Simulation summary

Crystal  Case  Theory  Remark  Δγ$_{GB}$ (specific resistance change from the clean GB) [fΩ m²]  AR [fΩ m²]  Mean electron reflectivity [%]  G/A (Landauer) [×10¹⁵ S/m²]
O at the Σ7 (321)[-111] symmetric tilt grain boundary in bcc W  interstitial, 2.66 solute atoms per nm²  PBEsol with spin–orbit coupling + Landauer transport  the same calculation in r2SCAN missed its lab check on pure metals' clean boundaries; may not be converged  0.45  1.74  57.4  0.3303